PET-MAD-S 1.6 (machine-learned potential) run on AgNa2BiBr6 (R3) finished: E_f = -1.26 eV atom⁻¹
PET-MAD-S 1.6 (machine-learned potential) run on A15 V3Sn (Pm-3n), uniaxial [110] strain of -1.5%, laterally clamped (remark: without LO-TO splitting) finished: highest optical phonon frequency at Γ = 273 cm⁻¹
EAM (force field) run on TaNi5 intermetallic (Cmmm) finished: volume = 11.6 Å³/atom
r2SCAN+D3(BJ) run on zinc-blende MgSe (F-43m), +2.4% biaxial strain in the (111) plane finished: min. optical phonon freq. at Γ (imag. as negative) = 265.6 cm⁻¹, one-third of the trace of the high-frequency dielectric tensor = 4.250, long-wavelength refractive index n∞ averaged over polarisation directions = 2.062, optical birefringence (extraordinary minus ordinary) = -0.010 [experimental value: unstrained MgSe (phase not stated): refractive index = 2.44 (at 589 nm); unstrained MgSe (rock-salt, Fm-3m): electronic permittivity = 5.95]
PET-OMAD-S+D3(BJ) (machine-learned potential) run on strontium copper bismuth selenide (SrCuBiSe3) (P2_1/m) (remark: without LO-TO splitting) finished: highest optical phonon frequency at Γ = 189 cm⁻¹
PET-OMat-S (machine-learned potential) run on Li4ZnN2 (R-3m) finished: bulk modulus B = 67 GPa
GGA-PBEsol run on TaVSn intermetallic (Imma), fixed TaVGa cell (remark: without LO-TO splitting) finished: highest optical phonon frequency at Γ = 491 cm⁻¹
optB88-vdW run on La2CuSi (Fm-3m) finished: electronic density of states near the Fermi level (within about 0.2 eV) = 0.898 states/eV per atom, avg. Fermi velocity vF = 2.700 10⁵ m/s
HSE run on ordered Cu2HgSi0.5Ge0.5S4 (Pm), uniaxial [100] strain of -0.5% finished: computed bandgap energy = 1.47 eV
LAK run on L21 MnFe2Ga (Fm-3m) (remark: not the ground state) finished: volume = 13.7 Å³/atom
PBEsol+D3(BJ) run on fluorite-type SrCl2 (Fm-3m), uniaxial [110] strain of -0.8% finished: min. optical phonon freq. at Γ (imag. as negative) = 152.3 cm⁻¹
GGA-PBEsol run on ordered Rb2S0.5Se0.5 (P4/mmm) (remark: without LO-TO splitting) finished: highest optical phonon frequency at Γ = 157 cm⁻¹
SevenNet-0 (machine-learned potential) run on Rb2TiF4Cl2 (C2/m) finished: E_f = -2.79 eV atom⁻¹
HISS+SOC run on Mg2ScPd2 (C2/m), -0.8% uniaxial strain along [001] (remark: doubtful: it relaxed to a cell whose proportions differ from the given one's by over 8%) finished: volume = 17.7 Å³/atom
r²SCAN run on ZnSnSeO6 (P312), fixed CdSnSeO6 cell finished: min. optical phonon freq. at Γ (imag. as negative) = -50.34 cm⁻¹, one-third of the trace of the high-frequency dielectric tensor = 4.258
r2SCAN+rVV10 run on PbSnSeTe (Amm2), (010) plane strained biaxially by +1% finished: d_max from Se to its first coordination shell = 2.682 Å, lattice strain perpendicular to the (010) planes = -0.631 %
GGA-PBEsol run on hafnium tin oxide (HfSnO4) (C2/c) finished: volume = 11.3 Å³/atom
r²SCAN run on La2PtGa3 intermetallic (Imm2) finished: E_f = -0.94 eV atom⁻¹
AM05 run on Sb2Ti4O11 (C2/m) finished: electron effective mass = 1.48 mₑ
HSE run on ordered AgIn0.5Al0.5SSe (C2) finished: computed direct band gap = 1.953 eV
SCAN run on ordered Mg0.2Zn0.8Te (I-4m2) (remark: doubtful: it includes the strain energy of another functional's geometry) finished: E_f = -0.57 eV atom⁻¹
r²SCAN run on ZrGeO4 (Cmmm) finished: E_f = -2.66 eV atom⁻¹
r2SCAN+D3(BJ)-ATM run on Cs6OTe2 (P-3m1) finished: E_f = -1.27 eV atom⁻¹
r2SCAN+D3(BJ) run on BiPO4 (Cmcm) finished: E_f = -2.12 eV atom⁻¹ [experimental value: BiPO4 (monoclinic, P21/c): formation enthalpy = -1173 kJ/mol]
r²SCAN run on yttrium scandium selenide (YScSe2) (P4/mmm) finished: unit cell dimension a = 3.983 Å, cell length c = 5.631 Å, mass per unit volume = 5.425 g/cm3, mean nearest-neighbour distance = 2.815 Å
LDA run on IrCu intermetallic (P4/nmm) (remark: without LO-TO splitting) finished: highest optical phonon frequency at Γ = 258 cm⁻¹
DD-r2SCANH+SOC run on ordered In0.4Ga0.2Al0.4Sb (I-4m2) finished: computed direct band gap = 0.796 eV
HSE run on iridium palladium silicide (IrPdSi) (F-43m) finished: electronic density of states near the Fermi level (within about 0.2 eV) = 0.289 states/eV per atom, avg. Fermi velocity vF = 10.34 10⁵ m/s
GGA-PBEsol run on CaZnOS (P6_3mc), uniaxial [11-20] strain of -1.5% (remark: without LO-TO splitting) finished: highest optical phonon frequency at Γ = 608 cm⁻¹
HSE run on rubidium yttrium iodide (Rb3YI6) (R-3) finished: computed direct band gap = 4.636 eV, shear modulus (VRH average) = 3.35 GPa, Hill-averaged Young's modulus = 8.92 GPa, stiffness matrix element C11 = 15.04 GPa, stiffness matrix element C12 = 8.07 GPa, stiffness matrix element C13 = 6.21 GPa
r²SCAN run on niobium silicide (NbSi) (Cmcm) finished: E_f = -0.61 eV atom⁻¹
r²SCAN run on CrNiO3 (R-3) finished: net spin moment = 0.00 μB per atom